{"compound": "Ca6K2O15Si4", "space_group": "P2/c", "method": "DFT (r2SCAN)", "bulk modulus [GPa]": 99}
{"compound": "IrSi2", "space_group": "Fm-3m", "method": "DFT (r2SCAN)", "density [g/cm³]": 9.02, "energy above competing phases [meV/atom]": 58, "cohesive energy [eV/atom]": 6.01, "states at Fermi level [per eV per atom]": 0.31}
{"compound": "HfO4Sn", "space_group": "P2_12_12", "method": "hybrid DFT (HSE06)", "calculated least direct gap [eV]": 4.88, "calculated band gap with spin-orbit coupling [eV]": 4.86}
{"compound": "Cd4O4Tl(112) surface", "space_group": "I4/m", "method": "DFT-PBEsol", "work function [eV]": 3.6}
{"compound": "Ga2Se2Te(100) surface", "space_group": "Imm2", "method": "r2SCAN+rVV10", "surface energy [J/m²]": 0.4}
{"compound": "HgMo6S8 Chevrel phase", "method": "DFT (r2SCAN)", "shear modulus [GPa]": 26, "Young's modulus [GPa]": 69}
{"compound": "Zn3GeP2Se2", "space_group": "P-4m2", "system": "temperature: 300", "method": "hybrid DFT (HSE06)", "lattice thermal conductivity along c at 300 K by the Boltzmann equation in HSE06 [W/(m K)]": 12.84}
{"compound": "BiInSn(11-22) surface", "space_group": "P6_3/mmc", "method": "r2SCAN+rVV10", "surface energy [J/m²]": 0.5}
{"compound": "BaMg2P4SrZn2", "space_group": "P2_1/m", "method": "hybrid DFT (HSE06)", "remark": "with a line 82% as strong at 350 cm⁻¹", "frequency of the strongest infrared line in HSE06 [cm⁻¹]": 303}
{"compound": "LuNiAs", "space_group": "F-43m", "method": "DFT (r2SCAN)", "volume [Å³ per atom]": 18}
{"compound": "S4Sn3", "space_group": "C2/m", "method": "strained cells' levels (r2SCAN, without spin-orbit coupling)", "holes' deformation potential [eV]": 2.4}
{"compound": "Cs6TaTe8V", "space_group": "Pmn2_1", "method": "r2SCAN+rVV10", "shear modulus [GPa]": 6, "Young's modulus [GPa]": 15}
{"compound": "As4BeGeSnZn(114) surface", "space_group": "I-4", "method": "DFT (r2SCAN)", "remark": "may be polar", "surface energy [J/m²]": 0.9}
{"compound": "Au9RhY5", "space_group": "Cm", "method": "DFT (r2SCAN)", "net moment [μB per atom]": 0.0}
{"compound": "In2Ga3O7", "space_group": "R-3m", "method": "DFT (r2SCAN)", "width of the clear window above the lowest plasmon [eV]": 3.41, "width of the hyperbolic range of photon energy [eV]": 0.17, "chroma C*": 31, "lightness L*": 15, "redness a*": 29, "yellowness b*": -13}
{"compound": "Rh2ThZn", "space_group": "P4/mmm", "method": "DFT-PBEsol", "energy of formation [eV per atom]": -0.7}
{"compound": "monoclinic As2Te3", "system": "temperature: 600, bands: hse06, carriers: electrons, doping: 19", "method": "AMSET without the carriers' screening of phonons (r2SCAN's bands fitted to HSE06's, with spin-orbit coupling)", "rate at which polar phonons scatter electrons in the pure crystal at 600 K [per ps]": 62.9, "Seebeck coefficient with 10¹⁹ electrons per cm³ at 600 K by AMSET [μV/K]": -304}
{"compound": "half-Heusler AsLiZn", "space_group": "F-43m", "method": "DFT (r2SCAN)", "energy of formation [eV per atom]": -0.6}
{"compound": "AlAs4GeIn3Si", "space_group": "Cm", "method": "DD-r2SCANH with spin-orbit coupling", "calculated band gap [eV]": 1.1}
{"compound": "LaNbO4", "space_group": "Cmc2_1", "method": "DFT (r2SCAN)", "density [g/cm³]": 5.98, "energy above competing phases [meV/atom]": 33, "cohesive energy [eV/atom]": 7.01, "experimental value": "LaNbO4 (monoclinic, C2/c): density 5.906 g/cm³ (powder, X-ray density, XRD unit cell)"}
{"compound": "Bi2OSr4", "space_group": "I4/mmm", "method": "DFT (r2SCAN)", "volume [Å³ per atom]": 32}
{"compound": "C2HfLaN5Si4", "space_group": "Cmc2_1", "system": "temperature: 300", "method": "DFT (r2SCAN)", "lattice thermal conductivity in its best direction at 300 K by the Boltzmann equation in r2SCAN [W/(m K)]": 4.76, "mean lattice thermal conductivity with one isotope of each element at 300 K by the Boltzmann equation in r2SCAN [W/(m K)]": 4.53, "share of the heat-carrying phonons' scattering that is by four-phonon collisions at 300 K by the Boltzmann equation in r2SCAN [%]": 10.2, "free path beyond which half of the heat is carried at 300 K by the Boltzmann equation in r2SCAN [nm]": 5.4, "lattice thermal conductivity along a at 300 K by the Boltzmann equation in r2SCAN [W/(m K)]": 4.61, "lattice thermal conductivity along b at 300 K by the Boltzmann equation in r2SCAN [W/(m K)]": 4.04}
{"compound": "O6V2Zn", "space_group": "Pbcn", "method": "r2SCAN+U", "density [g/cm³]": 4.84, "energy above competing phases [meV/atom]": 9, "experimental value": "O6V2Zn (C2): density 4350 kg/m³, or 4.35 g/cm³"}
{"compound": "MoRe3Os4", "space_group": "P-6m2", "method": "DFT (r2SCAN)", "reflectance at 58.4 nm by TDDFT [%]": 46.7, "reflectance at 30.4 nm by TDDFT [%]": 0.83, "depth of absorption at 58.4 nm by TDDFT [nm]": 3.8, "depth of absorption at 30.4 nm by TDDFT [nm]": 18.7}